DFT results

## InPd5Pt6 (Immm, #71)
DFT-r2SCAN results
V/N: 15 Å^3/atom

## C11H19NO5 (P2_1, #4)
r2SCAN+rVV10 results
Bader volume averaged over C sites: 7.4 Å³
Bader volume averaged over H sites: 6.4 Å³
Bader volume averaged over O sites: 15.6 Å³
Bader volume averaged over N sites: 10.3 Å³